r2SCAN+rVV10 run on HfCp2Me2 adsorbed on bare monoclinic WO3(001), coverage 0.92 per nm², intact (remark: at best metastable, as a reacted form is lower in r2SCAN+rVV10) finished: net Bader charge of the adsorbate = 0.16 e, E_vac(after adsorption) − E_vac(before adsorption) = -1.07 eV
r2SCAN ΔSCF on HSE06 geometries run on amorphous SiO2 capped with amorphous Al2O3, O atom (bonded to 2 Si at 1.61 to 1.62 Å with an angle of 125°; 1.3 Å into the amorphous SiO2 from the interface) in a stack (remark: atoms' shifts narrowly missed their lab check; one small model of the interface; includes this model's interface dipole) finished: O 1s core-level shift with respect to the mean binding energy in the a-Al2O3 interior = 0.61 eV
optB88-vdW//rev-vdW-DF2 run on step NH3* + Cl* → NH2* + HCl* on the Al-terminated γ-TiAl(110) surface (remark: not checked against measurements) finished: reaction energy for separately adsorbed reactants and products = 0.94 eV
RPBE//r2SCAN+rVV10 run on gaseous AlBr3 (remark: only r2SCAN+rVV10 has a lab check's verdict) finished: ΔE_dim per dimer, negative when the dimer is bound = -0.78 eV
optB86b-vdW on r2SCAN geometries run on MoN (molybdenum mononitride) [Pnma], Ag_i (remark: not checked against measurements; the perfect host can distort, which makes this less sure; it pushes an atom of N off its site) finished: impurity formation energy of Ag with μ_Ag = E_bulk(Ag) = 9.38 eV
rev-vdW-DF2 run on AlEt3 adsorbed on Ru(0001), with a quarter layer of O in hcp hollows (2×2), molecular adsorption, coverage 0.99 nm⁻² finished: min. d(Al–O), adsorbate Al to surface O = 1.89 Å
optB88-vdW//rev-vdW-DF2 run on CsCl-type RuSi(110) slab with Ru/Si termination and a SiF adsorbate layer, lateral cell area: 0.97 nm² (remark: not checked against measurements; the surface itself rearranges) finished: adlayer formation energy per adsorbate at 9.3 nm⁻², from HF(g), SiH4(g) and H2(g) = -1.55 eV, adlayer formation energy per adsorbate at 10.3 nm⁻², from HF(g), SiH4(g) and H2(g) = -1.51 eV, adlayer formation energy per adsorbate at 12.3 nm⁻², from HF(g), SiH4(g) and H2(g) = -1.31 eV
ωB97M-V/C-PCM//B3LYP-D4 run on aqueous cleavage of the Si-O bond of SiF2-O in the ring SiF2O(SiH2O)2 (a cluster model of strained SiO2) by acid hydrolysis with H3O⁺, 1 M etchant, 3 more waters treated explicitly, associative channel (remark: this method missed its lab check; the change with temperature is unreliable; probably too high, as the hydronium must stay beside the bond) finished: log10 of the reaction rate per bond in 1/s from the Eyring equation at 80 °C with 1 M etchant = -0.7, log10 of the reaction rate per bond in 1/s from the Eyring equation at 160 °C with 1 M etchant = 0.0